1. Pd7GaGe2 (I4/mmm): r2SCAN density of states at the Fermi energy 0.29 per eV per atom
2. ZrTi2InB (P4/mmm): r2SCAN R(450 nm) 54 %, R(550 nm) 56 %, R(633 nm) 50 %, R(650 nm) 50 %
3. RhIr2Cu (C2/m): r2SCAN elastic stiffness C44 174 GPa, elastic stiffness C55 127 GPa, elastic stiffness C66 124 GPa, elastic stiffness C15 3.4 GPa, elastic stiffness C25 20.3 GPa, elastic stiffness C35 -49.4 GPa
4. NiRh2Pt (I4/mmm): r2SCAN magnetization M 0.58 Bohr magnetons per atom
5. CaPuO2I (P21/m): r2SCAN average volume per atom 23.1 Å³ per atom
6. IF3 (Pnma): r2SCAN+rVV10 elastic stiffness C44 8.8 GPa, elastic stiffness C55 5.6 GPa, elastic stiffness C66 5.6 GPa
7. BaLaZrN3 (P21/m): r2SCAN splitting of the top two valence bands 0.04 eV
8. Cs2CuI2Br4 (I4/mmm): r2SCAN+rVV10 absolute value of the spin moment μ_S at the Cu site (SOC included) 0.44 μB, net spin moment with SOC 0.99 μB per formula unit
9. SrZnSi (P63/mmc): r2SCAN average volume per atom 23.9 Å³ per atom
10. EuP6N12H4 (Fmm2): r2SCAN shifted to the HSE06 gap direct optical absorption onset E_onset at 1 μm⁻¹ 3.32 eV, calculated excess of the optical onset over the energy gap 0.33 eV, direct optical absorption onset E_onset at 10 μm⁻¹ 7.72 eV, direct absorption coefficient at 589 nm 0.00 per μm, maximum theoretical PV efficiency for a 0.5-micrometer-thick absorber (direct absorption only) 2.2 %
11. YBiCr2O8 (F222): r2SCAN+U magnetization M 0.17 Bohr magnetons per atom
12. Am2O2At (C2/m): r2SCAN astatine electric field gradient (V_zz) 17.7 ×10²¹ V/m², η_Q(At) 0.61